First-principles data

- Ti4NiRu3 (Pmmm), 99Ru Mössbauer effect: r2SCAN meta-GGA ⟨δ⟩ relative to Ru metal 0.08 mm/s
- InSbSe (Cm): r2SCAN meta-GGA r2SCAN band gap without spin-orbit coupling 0.86 eV
- MgZn3 (P63/mmc): r2SCAN meta-GGA interband ε2 at 0.5 eV 29, interband ε2 at 0.75 eV 19, interband ε2 at 1 eV 18, interband ε2 at 1.25 eV 23, interband ε2 at 1.5 eV 53, interband ε2 at 2 eV 40
- PaNpO4 (R-3m): r2SCAN meta-GGA volume 14 A^3/atom